Calculated properties

SevenNet-l3i5 (machine-learned potential) run on O6 Ru1 Sn2 Ta1 in #225 finished: lowest optical-branch frequency at the BZ center (negative for an imaginary mode) = -139.8 cm^-1
DFT (PBE) run on Cd1 Mg1 Te2 in #115, uniaxial [001] strain of -1.6% finished: lowest optical-branch frequency at the BZ center (negative for an imaginary mode) = 43.54 cm^-1
DFT (PBEsol) run on indium nitride, -1.2% (0001) biaxial strain finished: lowest optical-branch frequency at the BZ center (negative for an imaginary mode) = 70.59 cm^-1
SevenNet-l3i5 (machine-learned potential) run on Co1 Ru1 Si6 Ti1 in #44 finished: lowest optical-branch frequency at the BZ center (negative for an imaginary mode) = 127.8 cm^-1